## Mg2Zn3S4Se in I-4m2
r2SCAN meta-GGA results
E_form: -1.20 eV/atom

## Hg8SSe7 in P3m1
Stillinger-Weber (force field) results
bulk modulus B0: 53 GPa

## VFe5Cu2 in I4/mmm
SevenNet-0 (machine-learned potential) results
lowest optical phonon frequency at Γ (imaginary shown as negative): 96.00 cm-1

## C7H4Cl2O in P21, at 2 GPa
r2SCAN+D3(BJ) results
lowest optical phonon frequency at Γ (imaginary shown as negative): 25.36 cm-1

## MoLa2O2 in I4/mmm
r2SCAN meta-GGA results
remark: doubtful: a missing or small moment may come from starting with too little spin, or none
E_form: -1.57 eV/atom

## GaScRbF7 in Amm2
HSE06 hybrid DFT results
unit-cell parameter a: 3.985 Å
b-axis length: 6.372 Å
unit-cell edge length c: 10.76 Å
theoretical density: 4.051 g/cm^3
average nearest-neighbor distance: 2.079 Å
distance from rubidium to the closest atom in its first coordination shell: 2.819 Å

## LuSbO4 in I41/a
r2SCAN+D3(BJ) results
atomic volume: 12.0 Å³ per atom

## Ir2Fe in P-3m1, FM configuration
DFT-LDA results
atomic volume: 12.8 Å³ per atom

## C4H12CuN2O4 in P21/c
rVV10 results
net magnetization: 0.04 Bohr magnetons per atom

## AlCu2Ta in P4/mmm
DFT (PBEsol) results
remark: without LO-TO splitting
ω_max(Γ): 295 cm-1

## Co8Fe in I4/mmm, +1% [100] uniaxial strain
DFT (PBEsol) results
net magnetization: 1.71 Bohr magnetons per atom

## La3GeN2 in I4/mmm
mBEEF results
calculated electronic band gap: 0.00 eV

## spinel Ni2GeO4, +3% strain along [110], no Poisson relaxation
vdW-DF2 results
maximum site-projected spin moment: 1.573 Bohr magnetons
E(ε) − E(0): 7.126 meV/atom
σ_uniaxial (tensile > 0): 7.175 GPa
lab value: unstrained Ni2GeO4 (spinel, Fd-3m): ordered moment = 2.2 μB (for Ni, neutron diffraction)

## Zn3Hg3SSe5 in P3m1, (0001)-plane biaxial strain: +3.6%, cell clamped out of plane
r2SCAN meta-GGA results
average nearest-neighbor distance: 2.558 Å
distance from zinc to the closest atom in its first coordination shell: 2.485 Å
distance from Zn to its farthest first-shell neighbor: 2.588 Å

## Pb3Au4La in P4/mmm
DFT-LDA results
remark: doubtful: it includes the strain energy of another functional's geometry
E_form: -0.21 eV/atom

## AlPdLu in Pnma
r2SCAN+SOC results
mean density of states in a window of roughly ±0.4 eV centred on EF: 0.429 states/eV per atom

## Hf2Ca3Se7 in I4/mmm
HSE06 hybrid DFT results
E_form: -1.57 eV/atom

## NbLi3O4 in I4/mmm
HSE06 hybrid DFT results
calculated electronic band gap: 2.67 eV

## Bi2CN2O2 in P-3m1, (10-10) plane strained biaxially by -2.4%
BEEF-vdW results
E(ε) − E(0): 8.665 meV/atom
mean biaxial stress (tension positive): -3.455 GPa

## CsK4LiBi2 in P3m1
MACE-MPA-0 (machine-learned potential) results
remark: without LO-TO splitting
ω_max(Γ): 277 cm-1

## Nb3Si5C8 in P3m1
HSE06 hybrid DFT results
mean density of states in a window of roughly ±0.4 eV centred on EF: 0.245 states/eV per atom

## 1T-VTe2 in P-3m1
LDA+SOC results
net magnetization: 0.13 Bohr magnetons per atom

## PdTe in P63mc
HSE06 hybrid DFT results
remark: doubtful: it relaxed to a cell whose proportions differ from the given one's by over 8%
calculated electronic band gap: 0.00 eV
lab value: PdTe (NiAs type, P63/mmc): band gap = 0 eV (a metal, no gap)

## Al2GaSb3 in P3m1
rSCAN results
remark: doubtful: the cell isn't fully relaxed
E_form: -0.25 eV/atom